Computed values

Formula; Symmetry; System; Method; Remark; Reorganisation energy λ for q = -3, starting at the q = -4 equilibrium geometry [eV]; HR factor, q = -3, starting at the q = -4 geometry; Effective phonon energy ħΩ in charge state -3, along the -3/-4 configuration coordinate [meV]; Reorganisation energy λ for q = -4, starting at the q = -3 equilibrium geometry [eV]; HR factor, q = -4, starting at the q = -3 geometry; Effective phonon energy ħΩ in charge state -4, along the -3/-4 configuration coordinate [meV]
α-quartz silicon(IV) oxide; P3₂21, trigonal; Ir substitutional on Si, net spin 2 μB at charge -3 and 1 μB at charge -4; DD-r2SCAN; "the spin is unsure; an unsure charge correction; such values missed their lab check"; 1.06; 26; 31; 1.09; 28; 30